First-principles data

| Crystal | Symmetry | Case | Theory | Remark | Resistivity from phonons at 300 K (in the basal plane) [μΩ cm] | Resistivity from phonons at 300 K (along c) [μΩ cm] | Electron-phonon coupling constant λ | Electrons' mean free path at 300 K [nm] | observed |
|---|---|---|---|---|---|---|---|---|---|
| AgCuGe2La | I-4m2 | - | r²SCAN | - | 17.70 | 18.49 | 0.321 | 11.49 | - |
| Ir2Ru | I4/mmm | - | GGA-PBEsol | - | 5.816 | 7.674 | 0.428 | 7.936 | - |
| W4Rh | R-3m | - | r²SCAN | - | 53.76 | 39.34 | 1.084 | 1.934 | - |
| Ta4Ti3W2 | P-3m1 | at the lattice parameters of Ta4W2Mo3 | GGA-PBEsol | - | 39.51 | 37.63 | 0.904 | 2.025 | - |
| Rh3Ta4 | P6/mmm | - | r²SCAN | - | 44.91 | 29.67 | 0.595 | 4.485 | - |
| Pt | - | ε_biax = +1.5% in the (111) plane | GGA-PBEsol | - | 8.432 | 7.403 | 0.547 | 5.881 | unstrained Pt (Fm-3m): resistivity 10 μΩ cm (293 K), electron–phonon coupling constant 0.6 (empirical, from tunnelling, Tc and specific heat); unstrained Pt (face-centered cubic, Fm-3m): resistivity 10.6 μΩ cm |
| LaMgPd2Zn | I-4m2 | - | r²SCAN | - | 16.37 | 20.26 | 0.362 | 8.472 | - |
| Al8Ta3Y | R3m | at the lattice parameters of YZr3Al8 | r²SCAN | - | 101.3 | 115.6 | 1.191 | 2.981 | - |
| AgAl2Zr2 | P4/mbm | - | r²SCAN | - | 65.36 | 31.82 | 0.276 | 7.027 | - |
| Pt2MgGa | P4/mmm | on the lattice of Pt2AgGa | GGA-PBEsol | - | 5.617 | 5.055 | 0.227 | 29.56 | - |
| CCuV2 | R3m | at the lattice parameters of V2RhC | GGA-PBEsol | - | 41.98 | 46.92 | 0.631 | 2.240 | - |
| BaMg2Si2 | I4/mmm | - | GGA-PBEsol | - | 44.25 | 45.08 | 0.238 | 9.558 | - |
| C40 Si2V | P6222 | - | r²SCAN | - | 68.85 | 32.98 | 0.404 | 4.317 | resistivity 59.6 μΩ cm (CrSi2 type, single crystal, in the basal plane, 298 K), resistivity 34.13 μΩ cm (single crystal, along c, 293 K) |
| C3TaVW | R3 | - | r²SCAN | doubtful | 57.29 | 83.29 | 1.228 | 1.427 | - |
| MoN2Zr | P312 | at the lattice parameters of TiMoN2 | r²SCAN | - | 86.97 | 83.27 | 1.147 | 3.028 | - |
| Sc6Sn2C | P-3m1 | on the lattice of Sc6Sn2O | r²SCAN | - | 60.67 | 86.49 | 0.423 | 2.492 | - |
| IrRh3 | P4/mmm | - | GGA-PBEsol | - | 5.236 | 5.557 | 0.363 | 7.921 | - |
| HfRh4SiZn2 | P4/mmm | - | r²SCAN | - | 15.34 | 15.08 | 0.204 | 22.00 | - |
| Au2Nb2V | I4/mmm | - | r²SCAN | - | 39.77 | 61.54 | 0.677 | 2.917 | - |
| Al2Ge2La | I4/mmm | - | GGA-PBEsol | - | 39.34 | 15.36 | 0.669 | 5.296 | - |
| HfZrTiN3 | P63mc | - | r²SCAN | - | 48.80 | 11.87 | 0.459 | 6.214 | - |
| NbRuTi2 | P4/mmm | - | r²SCAN | - | 31.53 | 57.43 | 0.878 | 3.352 | - |
| SrMg2InAl | I4mm | - | r²SCAN | - | 18.21 | 16.54 | 0.388 | 9.452 | - |
| AlZn3 | R-3m | - | r²SCAN | - | 5.223 | 6.156 | 0.471 | 13.83 | - |